Calculated properties

We ran r2SCAN+rVV10 on orthorhombic MoO2F2 (molybdenum difluoride dioxide) in Pmc2_1, No. 26 (remark: has imaginary modes) and found that its most imaginary phonon frequency is -50 cm⁻¹ and its highest lattice vibrational frequency is 1050 cm⁻¹. We ran DFT-r2SCAN on tetragonal BaCaNb4O12 in P4/mmm, No. 123 (remark: has imaginary modes) and found that its most imaginary phonon frequency is -198 cm⁻¹ and its highest lattice vibrational frequency is 932 cm⁻¹.